formula, case, theory, ionization potential [eV]
ilmenite sodium metabismuthate, (0001) facet, r2SCAN, 6.0